DFT results

gas-phase electron-impact dissociative ionization e + WFCl → WF⁺ + Cl + 2e by PBE0-D3(BJ)//ωB97X-D3(BJ) (remark: not checked against measurements; a ground state's spin is unsure) => 0 K thermochemical threshold energy 12.66 eV
TaF⁺ + OH⁻ channel in the electron-impact ion-pair dissociation of gas-phase TaF(OH) by CCSD(T)//ωB97X-D3(BJ) (remark: not checked against measurements; a ground state's spin is unsure) => 0 K thermochemical threshold energy 11.33 eV
gas-phase dissociative ionization e⁻ + SnMe3(iPr) → SnMe3⁺ + iPr + 2 e⁻ by ωB97M-V//ωB97X-D3(BJ) (remark: not checked against measurements) => 0 K thermochemical threshold energy 8.95 eV
O-loss channel forming Ir(O)H2⁻ in DEA to gaseous IrO2H2 by B2GP-PLYP-D3(BJ)//ωB97X-D3(BJ) (remark: not checked against measurements) => 0 K thermochemical threshold energy 2.81 eV
NH2⁺ + OH⁻ channel in the electron-impact ion-pair dissociation of gas-phase NH2OH, parent molecule: hydroxylamine by CCSD(T)//ωB97X-D3(BJ) (remark: not checked against measurements) => 0 K thermochemical threshold energy 11.97 eV
gas-phase dissociative electron attachment e⁻ + InH2(OiPr) → InH2⁻ + OiPr by B2GP-PLYP-D3(BJ)//ωB97X-D3(BJ) (remark: not checked against measurements) => 0 K thermochemical threshold energy 2.16 eV
gas-phase electron-impact dissociative ionization CH3I + e⁻ → H⁺ + CH2I + 2e⁻ by CCSD(T)//ωB97X-D3(BJ) => 0 K thermochemical threshold energy 17.87 eV
gas-phase dissociative electron attachment e⁻ + SiH2(nPr) → SiH2⁻ + nPr by CCSD(T)//ωB97X-D3(BJ) (remark: not checked against measurements) => 0 K thermochemical threshold energy 1.53 eV
neutral loss of CO on electron ionization of gaseous W(CO)4(PF3) (products: W(CO)3(PF3)⁺ + CO + 2 e⁻) by r²SCAN-D4//ωB97X-D3(BJ) (remark: not checked against measurements) => 0 K thermochemical threshold energy 10.44 eV
dissociative attachment process e + GeCl3(OSiH3) → Cl⁻ + GeCl2(OSiH3) in the gas phase by ωB97M-V//ωB97X-D3(BJ) (remark: not checked against measurements) => 0 K thermochemical threshold energy 0.29 eV
the gas-phase dissociative electron attachment e⁻ + HfF3 → HfF2⁻ + F by B2GP-PLYP-D3(BJ)//ωB97X-D3(BJ) (remark: not checked against measurements) => 0 K thermochemical threshold energy 5.86 eV
the gas-phase dissociative electron attachment e⁻ + POCl3 → POCl2⁻ + Cl by PBE0-D3(BJ)//ωB97X-D3(BJ) (remark: not checked against measurements) => 0 K thermochemical threshold energy 0.12 eV
polar dissociation of an isolated AlH(NCO) molecule to Al(NCO)⁺ and H⁻ by electron impact by B2GP-PLYP-D3(BJ)//ωB97X-D3(BJ) (remark: not checked against measurements) => 0 K thermochemical threshold energy 10.05 eV
the gas-phase dissociative ionization e⁻ + Ir(allyl)2 → Ir(allyl)⁺ + allyl + 2 e⁻ by PBE0-D3(BJ)//ωB97X-D3(BJ) (remark: not checked against measurements) => 0 K thermochemical threshold energy 10.57 eV
OH⁺ + TeO + 2e⁻ fragmentation channel of gas-phase TeO(OH) under electron impact by B2GP-PLYP-D3(BJ)//ωB97X-D3(BJ) (remark: not checked against measurements) => 0 K thermochemical threshold energy 15.58 eV
the gas-phase ion-pair formation e⁻ + IrF3Cl → IrF2Cl⁺ + F⁻ + e⁻ by CCSD(T)//ωB97X-D3(BJ) (remark: not checked against measurements; a ground state's spin is unsure) => 0 K thermochemical threshold energy 10.52 eV
the gas-phase dissociative ionization e⁻ + SiH(OH) → SiH⁺ + OH + 2 e⁻ by B2GP-PLYP-D3(BJ)//ωB97X-D3(BJ) (remark: not checked against measurements) => 0 K thermochemical threshold energy 12.94 eV
polar dissociation of an isolated CoO(OH)2 molecule to Co(OH)2⁺ and O⁻ by electron impact by ωB97M-V//ωB97X-D3(BJ) (remark: not checked against measurements; unsure, as CCSD(T) disagrees) => 0 K thermochemical threshold energy 9.95 eV
gas-phase dissociative ionization e⁻ + Ir(NMe2)2 → Ir(NMe2)⁺ + NMe2 + 2 e⁻ by ωB97M-V//ωB97X-D3(BJ) (remark: not checked against measurements; a ground state's spin is unsure) => 0 K thermochemical threshold energy 10.57 eV
dissociative electron attachment to gas-phase BaF yielding F⁻ and Ba by CCSD(T)//ωB97X-D3(BJ) (remark: not checked against measurements) => 0 K thermochemical threshold energy 2.53 eV
electron-impact ion-pair formation from gas-phase LaCl3(C2H4) producing LaCl3⁻ and C2H4⁺ by r²SCAN-D4//ωB97X-D3(BJ) (remark: not checked against measurements) => 0 K thermochemical threshold energy 9.33 eV
the gas-phase dissociative ionization e⁻ + SiCl3(SH) → SiCl3 + SH⁺ + 2 e⁻ by ωB97M-V//ωB97X-D3(BJ) (remark: not checked against measurements) => 0 K thermochemical threshold energy 14.25 eV
gas-phase dissociative ionization e⁻ + iPrNH2 → iPr⁺ + NH2 + 2 e⁻, parent molecule: isopropylamine by r²SCAN-D4//ωB97X-D3(BJ) => 0 K thermochemical threshold energy 10.64 eV
the gas-phase dissociative electron attachment e⁻ + GaH(NH3) → Ga(NH3)⁻ (as loosely held pieces) + H by CCSD(T)//ωB97X-D3(BJ) (remark: not checked against measurements) => 0 K thermochemical threshold energy 2.73 eV
gas-phase electron-impact dissociative ionization e + ZrOBr → ZrBr⁺ + O + 2e by B2GP-PLYP-D3(BJ)//ωB97X-D3(BJ) (remark: not checked against measurements) => 0 K thermochemical threshold energy 14.47 eV
gas-phase ion-pair formation e⁻ + CH3CO → CH2=C=O⁺ + H⁻ + e⁻, parent molecule: acetyl radical by CCSD(T)//ωB97X-D3(BJ) (remark: not checked against measurements) => 0 K thermochemical threshold energy 10.64 eV
the gas-phase dissociative ionization e⁻ + SH(OiPr) → S(OiPr)⁺ + H + 2 e⁻ by r²SCAN-D4//ωB97X-D3(BJ) (remark: not checked against measurements) => 0 K thermochemical threshold energy 11.35 eV
gas-phase dissociative ionization e⁻ + AlEt → Al + C2H5⁺ + 2 e⁻ by B2GP-PLYP-D3(BJ)//ωB97X-D3(BJ) (remark: not checked against measurements) => 0 K thermochemical threshold energy 10.79 eV
the gas-phase dissociative electron attachment e⁻ + HfHCl → HfH + Cl⁻ by ωB97M-V//ωB97X-D3(BJ) (remark: not checked against measurements; spin-contaminated) => 0 K thermochemical threshold energy 1.61 eV
O-loss channel forming IrF4⁻ in DEA to gaseous IrOF4 by PBE0-D3(BJ)//ωB97X-D3(BJ) (remark: not checked against measurements) => 0 K thermochemical threshold energy -1.47 eV
gas-phase dissociative electron attachment e⁻ + GeMe(vinyl) → Ge(vinyl) + CH3⁻ by B2GP-PLYP-D3(BJ)//ωB97X-D3(BJ) (remark: not checked against measurements) => 0 K thermochemical threshold energy 2.78 eV
dissociative attachment process e + TiCl4(NH3) → Cl⁻ + TiCl3(NH3) in the gas phase by r²SCAN-D4//ωB97X-D3(BJ) (remark: not checked against measurements) => 0 K thermochemical threshold energy 0.07 eV